Q: What does r²SCAN give for Fe2CoSe4 (C2/m) (remark: the magnetic order is undecided)?
A: The magnitude of the spin polarization at the Fermi level is 34 %.

Task: estimate the r²SCAN result for LiBa2IrO6 (Fm-3m).
Answer: magnitude of the spin polarization at the Fermi level 0.0 %